Computed values

| Compound | Space group | Case | Method | Mean atomic volume [Å^3/atom] |
|---|---|---|---|---|
| Li2PbTeO6 | R3 | - | GGA-PBE | 11.4 |
| Fe2Co3Ni3 | P4mm | (110) in-plane biaxial strain of +3% | MACE-MPA-0 (machine-learned potential) | 11.7 |